hydroxylated α-cristobalite SiO$_2$(101) (single silanols, 4.9 OH/nm²), reaction O-H* + GeCl4 + NMe3 → O-GeCl3* + NMe3·HCl (first ligand exchange), 1.63 nm² supercell by RPBE//r²SCAN+rVV10 (remark: r2SCAN+rVV10 missed its lab check on barriers) → energy barrier relative to the adsorbed reactants 1.00 eV, TS energy relative to isolated reactants 0.99 eV, E$_a$,rev, largest minimum-to-saddle rise 1.29 eV, overall barrier height including desorption, max(E$_j$ − E$_i$) over all states i and later states j 1.00 eV